DFT results

At the GGA-PBEsol level, Cu4HfZrTe6 (Cm) shows a ρ of 7.472 g/cc, a mean distance to the closest neighbouring atom of 2.609 Å, a cell parameter a of 20.11 Å, a b-axis lattice constant of 4.007 Å, a c-axis length of 7.188 Å and a lattice parameter β (conventional cell) of 98.25 °.